[r2SCAN meta-GGA] (10-1) monoclinic SrCa5O6 surface in C2/m, outermost layer SrCa5O6, subsurface SrCa5O6: surface energy γ = 0.74 J/m²
[r²SCAN+rVV10] (101) orthorhombic SnTe surface in Pnma, outermost layer Sn, subsurface Sn: surface energy γ = 0.35 J/m²
[r²SCAN+rVV10] (111) cubic Ba3MgO surface in Pm-3m, outermost layer a half-occupied layer of O, subsurface Ba3Mg: surface energy γ = 0.57 J/m²
[r2SCAN meta-GGA] Gd2W4O15 in P-1, (001) surface, ending in 2 O over 2 W: surface energy γ = 0.54 J/m²
[r2SCAN meta-GGA] (010) orthorhombic SrPtAl2 surface in Cmcm, outermost layer Sr, subsurface 2 Al: surface energy γ = 0.84 J/m²
[r2SCAN meta-GGA] (10-11) hcp Ni surface, outermost layer Ni, subsurface Ni: surface energy γ = 2.21 J/m²; vs observed: Ni (Fm-3m): mean surface energy 2.28 J/m²
[r2SCAN meta-GGA] NaYTiO4 in Pbcm, (211) surface, ending in O (out of Na2O) over 2 Na (out of Na2O) and 2 O: surface energy γ = 1.13 J/m²
[r2SCAN meta-GGA] (010) orthorhombic La5Ni6In11 surface in Cmmm, outermost layer 3 In, subsurface In: surface energy γ = 0.86 J/m²
[r2SCAN meta-GGA] (100) orthorhombic CoNiSi surface in Pnma, outermost layer Co, subsurface Ni: surface energy γ = 2.12 J/m²
[r²SCAN+rVV10] (100) monoclinic HfSe2S surface in P2_1/m, outermost layer Se, subsurface Hf: surface energy γ = 0.35 J/m²
[r2SCAN meta-GGA] rhombohedral AgBiSe2 in R-3m, (10-11) surface, ending in half a plane of Bi over Se: surface energy γ = 0.41 J/m²
[r²SCAN+rVV10] (100) monoclinic Tl2CO3 surface in C2/m, outermost layer Tl, subsurface Tl and CO3: surface energy γ = 0.20 J/m²
[r2SCAN meta-GGA] (001) tetragonal Au3SnSb2 surface in I4/mmm, outermost layer Au, subsurface Sb: surface energy γ = 0.27 J/m²
[r2SCAN meta-GGA] (101) tetragonal MgMnGe surface in P4/nmm, outermost layer Mg, subsurface Mn: surface energy γ = 1.05 J/m²
[r2SCAN meta-GGA] (001) monoclinic Tb4N2Se3 surface in C2/m, outermost layer a half-occupied layer of Se, subsurface Tb: surface energy γ = 0.81 J/m²
[r2SCAN meta-GGA] (10-11) hexagonal MoIr3 surface in P6_3/mmc, outermost layer MoIr, subsurface 2 Ir: surface energy γ = 3.25 J/m²
[r2SCAN meta-GGA] (100) B2 RhAl surface in Pm-3m, outermost layer a half-occupied layer of Rh, subsurface Al: surface energy γ = 2.71 J/m²
[r²SCAN+U] (10-10) rhombohedral La7Mo7O30 surface in R-3, outermost layer 2 O (out of 5 O), subsurface 2 O (out of 3 O), La (out of LaO), LaO, Mo, Mo (out of MoO), O, O (out of MoO), O (out of LaO), O, O (out of 3 O), 2 O, 3 O (out of 5 O) and LaMo: surface energy γ = 0.54 J/m²
[r²SCAN+rVV10] (01-12) rhombohedral Cs3Tl2Cl9 surface in R-3c, outermost layer a half-occupied layer of CsCl, subsurface 2 Cl: surface energy γ = 0.29 J/m²
[r2SCAN meta-GGA] NiPt2Ag in R-3m, (10-14) surface, ending in NiPt2Ag over NiPt2Ag: surface energy γ = 1.49 J/m²
[r2SCAN meta-GGA] (111) orthorhombic FeAlSi2 surface in Cmcm, outermost layer Si, subsurface Al: surface energy γ = 1.51 J/m²
[r²SCAN+rVV10] (110) orthorhombic ordered Hg0.75Cd0.25Se surface in Pmn2_1, outermost layer CdSe, subsurface HgSe: surface energy γ = 0.32 J/m²
[r2SCAN meta-GGA] BaCa6O(PO4)4 in R-3m, (11-20) surface, ending in 2 Ca over 4 O: surface energy γ = 0.85 J/m²
[r2SCAN meta-GGA] (110) cubic LaIr2 surface in Fd-3m, outermost layer a half-occupied layer of Ir, subsurface LaIr: surface energy γ = 1.85 J/m²